Computed values

| Compound | Case | Functional | Remark | Isotropic ²⁷Al HFCC [MHz] | b(²⁷Al) = (A$_∥$ − A$_{iso}$)/2 [MHz] |
|---|---|---|---|---|---|
| Al1 N1 | pair made of Be replacing Al and a N-site vacancy (Be$_\text{Al}$–V$_\text{N}$), charge +1, spin 1/2, about Cs symmetry, nucleus: Al with 4 N at 1.88 to 1.91 Å, 3.0 Å from the atom with the most spin, mean of 2 alike | PBEsol on HSE06 geometries | the isotropic part lacks core polarization | 11.2 | 0.84 |
| corundum (Al$_2$O$_3$) | pair made of C replacing O and Si replacing Al (C$_\text{O}$–Si$_\text{Al}$), charge +2, spin 1/2, about C1 symmetry, nucleus: Al with 6 O at 1.83 to 2.01 Å, 2.95 Å from the atom with the most spin | r2SCAN on HSE06 geometries | the isotropic part lacks core polarization | 16.7 | 1.66 |